crystal & space group & method & remark & surface energy γ [J/m2] \\
\hline
Hg$_{3}$GeO$_{4}$ (1-10) & P1, No. 1 & r2SCAN & - & 0.30 \\
Y$_{6}$CN$_{2}$ (010) & C2/m, No. 12 & r2SCAN & - & 1.28 \\
Ag$_{2}$CuSbTe$_{4}$ (116) & I-42m, No. 121 & r2SCAN+rVV10 & perhaps lowered by a distortion & 0.43 \\
RhPd$_{3}$Bi$_{8}$ (001) & P2/m, No. 10 & r2SCAN+rVV10 & - & 0.86 \\